Calculated properties

With r2SCAN, for the best-conducting or the mean polarisation, we obtain for A15 HgTi3 (remark: above a zero of ε1 at 0.20 eV that is too damped to count) an energy of the first plasmon for the polarisation of highest conductivity or averaged over polarisations of 6.56 eV.
With r2SCAN+rVV10, for the best-conducting or the mean polarisation, we obtain for P2Rh5Sc2 [P4/mmm, #123] (remark: above a zero of ε1 at 0.84 eV that is too damped to count) an energy of the first plasmon for the polarisation of highest conductivity or averaged over polarisations of 18.05 eV.
With r2SCAN, for the best-conducting or the mean polarisation, we obtain for Y3Te3S [I4132] (remark: above a zero of ε1 at 1.08 eV that is too damped to count) an energy of the first plasmon for the polarisation of highest conductivity or averaged over polarisations of 16.40 eV.
With r2SCAN, for the best-conducting or the mean polarisation, we obtain for B2Fe5Si [I4/mcm, #140] (remark: above a zero of ε1 at 3.33 eV that is too damped to count) an energy of the first plasmon for the polarisation of highest conductivity or averaged over polarisations of 22.47 eV.